formula; case; theory; remark; energy of the initial state relative to the neutral site alone and NH3 in the gas [eV]; energy of the final state relative to the neutral site alone and NH3 in the gas [eV]
oxygen vacancy near the SiO2/Si(001) interface; 0.0 Å into the Si from interface 1, total charge 0, reaction: Si-Si + NH3 → Si-NH2 + H-Si; HISS; "one path at one site in one model; the bonds that change differ from those named; may include a change elsewhere in the stack; not checked against measurements"; -0.11; 0.40